First-principles data

Compound, Symmetry, Case, Functional, Remark, Result
gaseous InCl3(PH3), -, name: trichloro(phosphine)indium, binary-encounter-Bethe (BEB) theory on Hartree-Fock orbitals with an ωB97M-V threshold, not checked against measurements, total EI cross section (12 eV) 0.122 Å²; total EI cross section (15 eV) 2.26 Å²; total EI cross section (20 eV) 6.39 Å²; total EI cross section (30 eV) 11.8 Å²; total EI cross section (50 eV) 16.2 Å²; total EI cross section (70 eV) 17.0 Å²
oxygen-deficient Dy-doped rutile TiO2 (2 Ti-site Dy and 1 O vacancy in 12 f.u.), -, "lowest-energy arrangement identified, unstressed, P1, a ≤ b in the ideal rutile setting, single-domain constant-strain response at 0 K", GGA-PBEsol, "the same calculation in r2SCAN+rVV10 missed its lab check; the rutile cell is partly reconstructed; the rutile cell can't hold a distortion that may lower it; functionals disagree over twofold along one direction; the cell is polar, so this may be a frozen ferroelectric's response; undoped rutile TiO2 comes out much too soft", mean zero-frequency dielectric permittivity ε(0) 45.2; zero-frequency relative permittivity along a 38.8; static relative permittivity along the b axis 42.9; static relative permittivity along the c axis 53.8
non-crystalline SiO2 with 4.1 surface OH groups per square nanometer, -, "reaction Ru(tmm)(CO)3 → Ru(tmm)(CO)2* + CO (Ru(tmm)(CO)3 = tricarbonyl(trimethylenemethane)ruthenium) at a full inhibitor layer of trimethoxy(phenyl)silane (bound by SiPh(OMe)3 + H* → SiC8H11O2* + CH4O; 2.1 per nm²), surface cell area 1.45 nm², p = 10 Pa", transition-state theory on rev-vdW-DF2//r²SCAN+rVV10, not checked against measurements; one patch of a glass that a learned potential made; the slab has a lower form; with estimated vibrations, "log k (base 10, k in s⁻¹) for the surface reaction from the adsorbed state at 250 °C -13.3"
amorphous ternary oxide containing indium and zinc in a mole ratio of 2 to 1, -, "O atom (bonded to 4 In; 3.04 Å from the defect) at an O vacancy holding one H (charge +1; as H on metal; the missing O was bonded to 4 In; nearest metals In at 2.1 Å, In at 2.2 Å, In at 2.6 Å, In at 3.0 Å and In at 3.5 Å)", HSE06 on r²SCAN geometries, such values missed their lab check; a learned potential made the glass, ¹⁷O quadrupolar coupling constant C_Q -2.36 MHz
gas-phase dissociation HCOOMe → OCH3 + HCO, -, parent molecule: methyl formate, CCSD(T)//ωB97X-D3(BJ), not checked against measurements, D_0 4.25 eV
gas-phase reaction Mo(cyclo[CH2CHCHCHCHCHCH])(CO)2 + Si(NH2)4 → MoH(cyclo[CH2CHCHCHCHCHCH])(NHSi(NH2)3)(CO)2, -, second reactant: a molecular model of an amino group; surface modeled: silicon nitride, ωB97M-V//ωB97X-D3(BJ), not checked against measurements, "ΔH_rxn at 298 K -35.0 kJ mol⁻¹; reaction Gibbs free energy (T = 100 °C, p = 1 bar) 32.9 kJ mol⁻¹; reaction Gibbs free energy (T = 200 °C, p = 1 bar) 52.1 kJ mol⁻¹; reaction Gibbs free energy (T = 300 °C, p = 1 bar) 71.1 kJ mol⁻¹; reaction Gibbs free energy (T = 400 °C, p = 1 bar) 90.2 kJ mol⁻¹"
amorphous InGaZnO4, -, "In atom (with a share of the trapped electrons; neighbours O at 2.08, 2.09 and 2.20 Å; nearest metal In at 2.75 Å; 2.76 Å from the defect) at interstitial H (charge -1; as a hydroxyl; nearest metals Zn at 2.4 Å, Ga at 2.4 Å, Zn at 2.5 Å, In at 2.7 Å and In at 2.8 Å)", LAK on r²SCAN geometries, "such values missed their lab check, which had only other elements; a learned potential made the glass; metals trap two of the electrons, and in HSE06 such forms are almost never as stable as charge +1; the sign means little, as η is near 1", QCC C_Q for In-115 308 MHz; asymmetry ηQ of the quadrupole coupling tensor 0.93
nitrogen vacancy near the Si4O5N2/Si(001) interface, -, "3.7 Å from interface 2 on the amorphous Si4O5N2 side, bonded to 3 Si atoms, EF at the valence-band top of Si, relative to molecular N2", HSE, one site in one model; not checked against measurements, "formation energy, charge state 0 5.03 eV; formation energy, charge state -1 5.86 eV"
cyclo-[C(C(CH3)2)CHCHC(CH2)CHCH] on Ru(0001), -, -, optB88-vdW//rev-vdW-DF2, the same calculation in rev-vdW-DF2 missed its lab check, E_ads (negative if bound) -4.12 eV; formation energy referenced to gas-phase CH4 and H2 6.51 eV
"P42/nmc tetragonal Hf0.5Zr0.5O2, Zn on 3.12% of cation sites, compensating O vacancies on 1.56% of O sites", -, "-2% biaxial strain relative to the polar phase's (111) plane, lowest-energy orientation for this phase, one Zr16Hf15ZnO63 SQS cell", HSE06 on r²SCAN+rVV10 geometries, "not checked against measurements; the tetragonal cell is distorted, and is tetragonal only on average", computed VBM–CBM gap (counting any defect levels) 5.6 eV
wurtzite GaN with Zn on 16.7% of the cation sites and Si on 16.7% of the cation sites, -, "(0001) film at +2% biaxial strain, one quasi-random Ga32Zn8Si8N48 cell", GGA-PBEsol, the same calculation in HSE06 missed its lab check, computed VBM–CBM gap (counting any defect levels) 1.2 eV
NiAl (nickel monoaluminide), "Pm-3m, #221", Mn_Al, RPBE on r²SCAN geometries, not checked against measurements, solution energy of Mn relative to bulk Mn and bulk Al 0.97 eV
clean W(110), -, "reaction WCl5 → WCl4* + Cl* at a full inhibitor layer of (dimethylamino)trimethylsilane (bound by SiMe3(NMe2) → SiC5H14N* + ½ H2; 2.0 per nm²), less one molecule per cell,, surface cell area 1.48 nm², p = 10 Pa", transition-state theory on optB88-vdW//r²SCAN+rVV10, "not checked against measurements; from a constrained structure, not a true saddle; other bonds change too; with estimated vibrations", log10(k_rev/s⁻¹) at 400 °C 7.8
P63mc ZnO containing 2.6×10²¹ cm⁻³ of Sc_Zn substitutional defects (6.25% of Zn sites), -, "neutral dopants on a regular lattice, r2SCAN cell of the dopant-free crystal, SOC off", TASK on r²SCAN geometries, not checked against measurements, "v_doped/v_undoped (band velocity at the Fermi surface, supercell folding corrected) 0.99; spectral weight of the unfolded band at the Fermi surface 96 %; relative Sc weight in the band's Fermi-surface states 2.3 %; band weight on replaced host atom (undoped, at FS) 2.7 %"
(10-10)-oriented AlN with one Al–NH2 bond per surface Al and one N–H bond per surface N, -, "etch step *Al + *NH2 + HF(g) + H2O(g) → *Al-F + H2O(g) + NH3(g) (HF turning NH2 into NH3, with H2O as the proton's relay), cell area 0.93 nm²", transition-state theory on RPBE//r²SCAN+rVV10, not checked against measurements, "log10 of the rate constant of crossing the barrier in s⁻¹ (from an intermediate, 25 °C) 3.6; log10 of the rate constant of crossing the barrier in s⁻¹ (from an intermediate, 250 °C) 7.5; log10 of the rate constant of crossing the barrier in s⁻¹ (from an intermediate, 600 °C) 9.7"
tetragonal (P42/nmc) HfO2 with Ti on 6.25% of the cation sites, -, "clamped to the polar phase's (001) plane at -3% biaxial strain, in its own lowest orientation, one quasi-random Hf30Ti2O64 cell", r²SCAN, "not checked against measurements; the tetragonal cell is distorted, and is tetragonal only on average", computed VBM–CBM gap (counting any defect levels) 3.9 eV
gaseous WCp(NO), -, name: (cyclopentadienyl)(nitrosyl)tungsten, PBE0-D3(BJ)//ωB97X-D3(BJ), not checked against measurements; a ground state's spin is unsure, vertical ionization potential 6.69 eV; adiabatic ionisation energy 6.52 eV; electron affinity (vertical) 1.23 eV; AEA 1.33 eV
hydrogenated amorphous SiCN with 39 atomic percent hydrogen (simulated as Si36N22C28H54), -, "reaction Si-N + H2 → Si-H + H-N of one molecule with one Si-N bond, at one 1.77 Å bond picked as typical, with the attacked Si bonded to 1 N and 3 C, and the leaving N to 3 Si at angles of 113° and 119° to the bond, in the product", r²SCAN+rVV10, the glass is a bond-switching model, separation between the Si under attack and the departing N 3.18 angstrom; d(Si–H) between the attacked atom and the attacking atom from the molecule 1.47 angstrom; r(attacking H···transferred H) 1.92 angstrom; internuclear distance r from the migrating H to the leaving-group N 1.02 angstrom
gaseous Al(dmp)3, -, dmp: 3-dimethylaminopropyl, PBE0-D3(BJ), -, permanent dipole moment 0.51 D; highest occupied molecular orbital (HOMO) energy -5.89 eV; computed HOMO–LUMO gap 5.67 eV; vibrational zero-point energy 1326.1 kJ mol⁻¹; standard-state entropy at 298 K 666 J/(mol K); harmonic IR peak position of the most intense band 2934 cm^-1
gas-phase reaction Si(tBu)F3 → SiF3 + tBu, -, -, a collision-limit estimate on ωB97M(2)//PBE0-D3(BJ), not checked against measurements, "log10(k∞,max/s⁻¹) at 200 °C -22.4; log10(k∞,max/s⁻¹) at 300 °C -15.0; log10(k∞,max/s⁻¹) at 400 °C -9.8"
H/Ge(100)-(2×1) with H-Ge-Ge-H dimers, -, "etch step (*Ge)2(*GeH)GeH + HBr(g) → (*Ge)2(*GeH)GeBr + H2(g) (HBr replacing H), cell area 1.28 nm²", r²SCAN+rVV10, -, Ge-Br distance at the transition state (a bond that the reaction forms) 3.07 Å; H-H distance at the transition state (a bond that the reaction forms) 0.82 Å; scissile Br–H bond length in the transition structure 2.11 angstrom; scissile Ge–H bond length in the transition structure 1.96 angstrom; lower bound for the imaginary wavenumber at the transition state 580 cm^-1
aqueous-phase complexation reaction TaO(OH)3(H2O)2 + C2F3O2⁻ + H⁺ ⇌ Ta(C2F3O2)(OH)4(H2O) + H2O, -, "ligand, in any protonation state: trifluoroacetate", PBE0-D3(BJ)/SMD//B3LYP-D4 with 12 explicit outer waters, "not checked against measurements, and ωB97M-V/SMD's mean absolute error on binding constants is 1.8 log units", log10 equilibrium constant (25 °C) 4.4
the reaction CH3C* → CH3* + C* on Mo(321), -, -, harmonic transition-state theory on RPBE//rev-vdW-DF2, -, "lg(k_fwd/s⁻¹) at 200 °C 3.0; lg(k_fwd/s⁻¹) at 300 °C 4.9; lg(k_fwd/s⁻¹) at 400 °C 6.3; log10 of the reverse rate coefficient in s⁻¹ per surface site at 300 °C, for unit coverages of the reacting species 0.7"
otherwise H-covered Si(001)-2×1 with rebonded SB steps, -, "reaction GeH4(g) → GeH3* + H* (dissociative adsorption) at two neighbouring rebonded atoms at a step's foot (bare Ge and bare Ge), 4.73 nm² cell", HSE06-D3(BJ)//r²SCAN+rVV10, r2SCAN+rVV10 missed its lab check on barriers, forward reaction barrier from the adsorbed state 0.16 eV; ΔETS with reactants at infinite separation as reference -0.25 eV; reverse barrier 2.00 eV
CoSi, P213, "free-standing 0.88 nm thick (100) film, 16 atomic layers, both faces Co/Si-terminated and cut 0.87 Å above the next Co/Si layer, 300 K, current along the less conductive in-plane <100> axis", r²SCAN, "not checked against measurements; magnetic here, unlike the bulk, perhaps spuriously; functionals differ widely on its moments", ballistic conductance per unit width at E − EF = -0.2 eV 3.06 G₀/nm; ballistic conductance per unit width at E − EF = -0.1 eV 2.30 G₀/nm; ballistic conductance per unit width at E − EF = +0.1 eV 1.63 G₀/nm; ballistic conductance per unit width at E − EF = +0.2 eV 2.57 G₀/nm
zinc-blende gallium(III) arsenide, "F-43m, #216", "Se_As, N_defect = 1e20 cm^-3, charge state +1, free-carrier scattering omitted", PBEsol (partly with r²SCAN force constants) + T-matrix and Boltzmann transport, the same calculation in r2SCAN missed its lab check on dopants that give free carriers; the defect's scattering is probably a little low, mean phonon scattering rate at 0.5 THz due solely to defect-induced IFC changes 0.0030 ns⁻¹; mean phonon scattering rate at 1 THz due solely to defect-induced IFC changes 0.071 ns⁻¹; mean phonon scattering rate at 1.5 THz due solely to defect-induced IFC changes 1.1 ns⁻¹; mean phonon scattering rate at 2 THz due solely to defect-induced IFC changes 6.1 ns⁻¹; mean phonon scattering rate at 3 THz due solely to defect-induced IFC changes 3.3 ns⁻¹; mean phonon scattering rate at 4 THz due solely to defect-induced IFC changes 5.2 ns⁻¹
otherwise bare Si(001)-(2×1) strained −3.0% in plane, -, "reaction H* + H* → H2(g) (recombinative desorption) at the two atoms of one dimer (Si-H and Si-H), 2.22 nm² supercell", transition-state theory on rev-vdW-DF2//r²SCAN+rVV10, r2SCAN+rVV10 missed its lab check on barriers, log10[k(400 °C)/s⁻¹] -3.2; log10[k(600 °C)/s⁻¹] 0.6; log10[k(800 °C)/s⁻¹] 3.0; log10[k(1000 °C)/s⁻¹] 4.7
gaseous BCl2(OEt), -, name: dichloro(ethoxy)borane, ωB97M-V//ωB97X-D3(BJ), not checked against measurements; the ion is at best metastable; a dipole-bound anion wouldn't show in this basis, AEA -0.40 eV
m-zirconium dioxide, -, "V_O-C_O complex, charge -1, spin 1/2, on the O site with 4 Zr at a mean 2.21 Å and the O site with 3 Zr at a mean 2.09 Å, about C1 symmetry, nucleus: Zr with 5 O at 2.07 to 2.32 Å and 1 C at 2.10 Å, 3.47 Å from the atom with the most spin", DD-PBE0 on HSE06 geometries, "hardly checked against measurements for such a metal; much of the isotropic part may be the PAW potential's error; the isotropic part is numerically unsure by about 3 MHz; the orbital term is left out, and may be large; the isotropic part lacks core polarization", isotropic hyperfine parameter a for zirconium-91 -0.85 MHz
RuCl3(ads) → RuCl2(ads) + Cl(ads) on Al-terminated RuAl(100), -, -, harmonic transition-state theory on RPBE//rev-vdW-DF2, a bond is so stretched that an adsorbate may be little more than its pieces, lg(k_fwd/s⁻¹) at 200 °C 12.5; lg(k_fwd/s⁻¹) at 300 °C 12.5; lg(k_fwd/s⁻¹) at 400 °C 12.5
layered h-Al0.67Sc0.33N (constrained flat) with 6.25 cat.% Zn and charge-compensating nitrogen vacancies (2.08% of N sites), -, "no applied stress, one SQS realization with cell contents Al29Sc16Zn3N47", r²SCAN, not checked against measurements, unit-cell parameter a 3.452 angstrom; c-axis lattice constant 4.292 angstrom
IrCp(CO)2 adsorbed on Si-terminated IrSi(011) (axes b < a < c), -, -, optB88-vdW//rev-vdW-DF2, the same calculation in rev-vdW-DF2 missed its lab check, "E_ads (negative if bound) -2.04 eV; formation energy referenced to solid Ir and gas-phase CH4, H2O and H2 8.08 eV"